DFT results

Sr₂MnPt₇P₃ [#119] / r2SCAN / ωp 2.59 eV / vF,rms 3.67 ×10⁵ m/s / λ × ρ0 30.7 ×10⁻¹⁶ Ω m² / minimum plasma frequency 1.12 eV / maximum Drude plasma frequency 3.07 eV / ρλ product along the best axis 22.0 ×10⁻¹⁶ Ω m²
Sc₂MgAg [#225] / r2SCAN / ωp 4.27 eV / vF,rms 4.21 ×10⁵ m/s / λ × ρ0 11.8 ×10⁻¹⁶ Ω m²
Hf₂Ru₃Ir₃ [#47] / r2SCAN / ωp 5.98 eV / vF,rms 4.51 ×10⁵ m/s / λ × ρ0 6.93 ×10⁻¹⁶ Ω m² / minimum plasma frequency 5.48 eV / maximum Drude plasma frequency 6.24 eV / ρλ product along the best axis 6.27 ×10⁻¹⁶ Ω m²
La₂ScZn [#44] / r2SCAN / ωp 2.37 eV / vF,rms 2.39 ×10⁵ m/s / λ × ρ0 22.4 ×10⁻¹⁶ Ω m² / minimum plasma frequency 1.88 eV / maximum Drude plasma frequency 2.76 eV / ρλ product along the best axis 16.9 ×10⁻¹⁶ Ω m²
SrCa₃Pd [#221] / r2SCAN / ωp 3.37 eV / vF,rms 5.93 ×10⁵ m/s / λ × ρ0 26.8 ×10⁻¹⁶ Ω m² / spin polarization P of the electric current -41 %
Hf₈NiIr₃ [#21] / r2SCAN / ωp 2.47 eV / vF,rms 2.16 ×10⁵ m/s / λ × ρ0 20.1 ×10⁻¹⁶ Ω m² / minimum plasma frequency 2.44 eV / maximum Drude plasma frequency 2.53 eV / ρλ product along the best axis 18.4 ×10⁻¹⁶ Ω m²
Ba₃Sn₅ [#63] / r2SCAN / ωp 2.10 eV / vF,rms 3.52 ×10⁵ m/s / λ × ρ0 41.1 ×10⁻¹⁶ Ω m² / minimum plasma frequency 1.82 eV / maximum Drude plasma frequency 2.23 eV / ρλ product along the best axis 37.2 ×10⁻¹⁶ Ω m²
CuAl7 [Fm-3m] / r2SCAN / ωp 8.03 eV / vF,rms 10.7 ×10⁵ m/s / λ × ρ0 8.59 ×10⁻¹⁶ Ω m²